Calculated properties

Au5Zn3 in P4/mmm
functional: r²SCAN
L*: 90
a*: 3
yellowness (b*): 12
C* (CIELAB color): 13